Simulation summary

formula; space group; method; unscreened free-carrier plasma energy ħω_p [eV]; lowest of the three principal unscreened plasma energies [eV]; energy of the lowest plasmon mode [eV]; fraction of incident sunlight absorbed by an opaque specimen [%]; visible light transmission (VLT) through a 10 nm film [%]; hyperbolic bandwidth [eV]
Zr3Ru2Ga4; C2/m; r2SCAN meta-GGA; 3.07; 2.48; 16.71; 45; 23; 0.00